First-principles data

| Crystal | System | Functional | Remark | Quadrupole coupling C_Q of ¹⁷O [MHz] | Field-gradient asymmetry η |
|---|---|---|---|---|---|
| amorphous form of InGaZnO4 | O atom (bonded to 2 In and 2 Zn; 2.72 Å from the defect) at an O vacancy holding one H (charge +1; as H on metal; the missing O was bonded to 3 In and 1 Zn; nearest metals Zn at 1.8 Å, In at 2.1 Å, In at 2.4 Å, In at 2.5 Å and Ga at 3.6 Å) | r²SCAN | such values missed their lab check; a learned potential made the glass | -1.98 | 0.80 |